DFT results

Within RPBE, the (0001) surface of 1T-ZrTe2 (space group P-3m1) is found to have an Ead of H using RPBE of 0.94 eV, an Ead of N using RPBE of 0.60 eV and a RPBE adsorption energy difference E_ads(H) − E_ads(N) of 0.341 eV.
Within r2SCAN meta-GGA, SnBaSb₂ (space group I4/mcm, #140) is found to have a bulk modulus B0 of 34 GPa.
calcium diselenite (space group Pbca, #61) was studied in HSE06 hybrid DFT, where its computed lowest direct bandgap equals 5.11 eV, its volumetric mass density equals 3.70 g cm⁻³ and its decomposition energy (negative if stable) equals -9 meV atom⁻¹.
Pt₆FeTa (space group P4/mmm, #123) was studied in r2SCAN meta-GGA, where its average volume per atom equals 15.2 A^3/atom.
YLiRb₂I₆ (space group Fm3̄m, #225) was studied in r2SCAN meta-GGA, where its volumetric mass density equals 4.01 g cm⁻³, its decomposition energy (negative if stable) equals 30 meV atom⁻¹ and its cohesive energy per atom equals 3.08 eV/atom.
gadolinium molybdate (space group C2/c, #15) was studied in r2SCAN+U, where its E_form equals -2.60 eV/atom.
Within r2SCAN meta-GGA, TiCuNaS₃ (space group Pnma, #62) is found to have an E_form of -1.25 eV/atom.
Within HSE06 hybrid DFT, Sc2SnO5 (space group C2/c) is found to have a computed lowest direct bandgap of 5.12 eV, a volumetric mass density of 4.51 g cm⁻³ and a decomposition energy (negative if stable) of 26 meV atom⁻¹.
Within r2SCAN+rVV10, PtCuKSe₅ (space group P2₁/m, #11) is found to have a volumetric mass density of 5.96 g cm⁻³, a decomposition energy (negative if stable) of 48 meV atom⁻¹ and a cohesive energy per atom of 3.56 eV/atom.
Within r2SCAN+D4, BiB₁₅Se₁₆ (space group Cm, #8) is found to have a bulk modulus B0 of 44 GPa.
Fluorine in an interstitial position in V₃TiC (space group Pnma, #62) was studied in r2SCAN meta-GGA, where its partial atomic volume of a single added F atom equals 6.7 Å3 and its change in total magnetic moment of the cell on adding one F atom equals 0.00 Bohr magnetons.
Within r2SCAN meta-GGA, the (101) surface of L10 CuAu (space group P4/mmm) (remark: on (101), next to Au and Cu) is found to have an E_ads(dissociated NH₃, adjacent fragments, r2SCAN) of 0.72 eV.
Within r2SCAN meta-GGA, the (101) surface of Y2Al3Si4 (space group Cmce) is found to have a surface energy σ of 0.87 J/m².
Sn₂Sc₆O (space group Fm3̄m, #225) was studied in r2SCAN meta-GGA, where its bulk modulus B0 equals 85 GPa.
Sn₃Rb (space group P6₃/mmc, #194) was studied in r2SCAN+rVV10, where its G equals 7 GPa and its elastic modulus (E) equals 19 GPa.
Within r2SCAN+rVV10, In₄CdP₄Se (space group R3m, #160) is found to have a volumetric mass density of 4.94 g cm⁻³, a decomposition energy (negative if stable) of 11 meV atom⁻¹ and a cohesive energy per atom of 3.29 eV/atom.
Within r2SCAN meta-GGA, Zr3C2 (space group Fddd) is found to have a G of 112 GPa and an elastic modulus (E) of 272 GPa.
ZrPbO₄ (space group Cmmm, #65) was studied in r2SCAN's bands and phonons, by Fröhlich's formula, where its Fröhlich coupling constant α of the more strongly coupled carrier (r2SCAN phonons) equals 2.9.
Al₄GeO₈ (space group C2/m, #12) was studied in HSE06 hybrid DFT, where its computed electronic band gap equals 5.99 eV.
Pt₂Hf₃Mg (space group Pmc2₁, #26) was studied in r2SCAN meta-GGA, where its bulk modulus B0 equals 132 GPa.
Within HSE06 hybrid DFT, NbBi₁₅Lu₁₆O₄₈ (space group P1, #1) is found to have a computed electronic band gap of 1.44 eV.
Nickel substituting for gallium in monoclinic gallium(III) oxide was studied in the study of a defect (r2SCAN, against HSE06's band edges), where its mid-gap defect formation energy in the most favourable chemical-potential limit equals 1.05 eV.
OsScSi (space group Pnma, #62) was studied in r2SCAN meta-GGA, where its net magnetic moment μ equals 0.00 μ_B/atom.
Ni₂MgLa₂ (221) (space group P4/mbm, #127) (no spin) was studied in r2SCAN meta-GGA, where its surface energy σ equals 0.99 J/m².